Task: estimate the HSE06-D3(BJ)//r2SCAN+rVV10 result for the reaction O-TaCl4* + BH3 → O-TaHCl3* + BH2Cl (ligand swap with a co-reactant; following O-H* + TaCl5 → O-TaCl4* + HCl; the grafted Ta is bonded to one O and one OH of the surface) on hydroxylated (101) surface of α-cristobalite SiO2, 4.9 OH nm⁻², all single silanols (lateral cell area of 1.63 nm²) (remark: not checked against measurements; the saddle may be that of another motion).
Answer: activation barrier (from the adsorbed state) 1.04 eV, transition-state energy (relative to the separated reactants) 0.11 eV, reverse barrier (from the adsorbed products) 0.45 eV and overall barrier (largest rise from any state to a later one, desorption included) 1.30 eV

Task: estimate the HSE06-D3(BJ)//r2SCAN+rVV10 with a ωB97M-V cluster correction result for the reaction AsH3(g) + Cl* → AsH2* + HCl(g) (exchange with a surface group; the two bonds swap partners) at a surface Si atom on Si(111) with chlorine termination (lateral cell size 1.15 nm²) (remark: not checked against measurements).
Answer: activation barrier (from the adsorbed state) 2.61 eV, transition-state energy (relative to the separated reactants) 2.43 eV, reverse barrier (from the adsorbed products) 2.29 eV and overall barrier (largest rise from any state to a later one, desorption included) 2.61 eV